Nb<sub>6</sub>WZn in I4/mmm | DFT (r2SCAN) | room-temperature resistivity: 50 μΩ·cm
Cu<sub>2</sub>HgSnSe<sub>2</sub>Te<sub>2</sub> in Fmm2, under uniaxial strain of +1% in the [010] direction | optB86b-vdW | electronic density of states near the Fermi level (within about 0.2 eV): 0.112 states/eV per atom
TaRuFe<sub>4</sub> in F-43m | DFT (PBEsol) (remark: without LO-TO splitting) | maximum zone-center phonon frequency (no LO-TO splitting): 398 cm^-1
CsRbTl<sub>2</sub>Hg<sub>2</sub>S<sub>4</sub> in P2, -0.5% equibiaxial strain in (001) | DFT (PBEsol) | lowest zone-center optical phonon frequency (negative if imaginary): 10.32 cm^-1 | ε<sub>∞</sub> (isotropic average): 5.349 | directionally averaged long-wavelength refractive index: 2.313
PdCoO<sub>2</sub> delafossite, under an applied pressure of 2.5 GPa | DFT (r2SCAN) | volume per atom: 10 Å^3/atom
ScNb<sub>2</sub>B<sub>4</sub> in Immm | DFT (r2SCAN) | E<sub>f</sub>: -0.9 eV/atom
CaMgLuWO<sub>6</sub> in Cm, at the lattice parameters of CaMgScWO<sub>6</sub> | SevenNet-0 (machine-learned potential) (remark: without LO-TO splitting) | maximum zone-center phonon frequency (no LO-TO splitting): 808 cm^-1
Os<sub>3</sub>As<sub>2</sub> in P-3m1, +1.5% shear, axes [0001] and [11-20] | hybrid DFT (HSE06) (remark: without LO-TO splitting) | maximum zone-center phonon frequency (no LO-TO splitting): 291 cm^-1